compound  symmetry  system  method  result  measured
CaInSeS  R3m  constrained to the CaYSeS lattice  hybrid DFT (HSE06)  calculated band gap 0.0 eV  -
ordered Mg0.5Zn0.5O  I-42d  -  DFT (PBEsol)  calculated band gap 1.9 eV  Mg0.5Zn0.5O (alloy): band gap 4.5 eV (film)
ZnGa2SnN4  Pmm2  -  PBE0  calculated band gap 1.8 eV  -
barium copper silver oxide (Ba2Cu3AgO4)  C2/m  uniaxially strained by -2% along [010]  hybrid DFT (HSE06)  calculated smallest direct gap 2.926 eV  -